When the Sc$_3$ZrN$_3$(101) surface (C2/m) is calculated with r2SCAN, the E$_{surf}$ is 1.75 J m⁻².